| formula | space group | theory | largest magnetic moment from the spin density integrated over an atomic sphere [μB] |
|---|---|---|---|
| orthorhombic Cu2MnF8 | Fmm2, no. 42 | r2SCAN+U | 2.45 |